When the reaction O-SiH2(NHtBu)* + HCOOH → O-SiH2(O2CH)* + tBuNH2 (co-reactant's ligand exchange; following O-H* + SiH2(NHtBu)2 → O-SiH2(NHtBu)* + tBuNH2; the grafted Si is bonded to one O of the surface) on low-cristobalite SiO2(101) carrying 4.9 single (Q³) SiOH groups per 100 Å² (1.63 nm² cell) is calculated with HSE06-D3(BJ)//r2SCAN+rVV10 (remark: not checked against measurements), the adsorption energy before reaction (negative if bound) is -0.74 eV, the reaction energy (from the separated reactants to the separated products) is 0.03 eV and the reaction energy (from the separated reactants to the separated products, at the best site found) is -0.14 eV.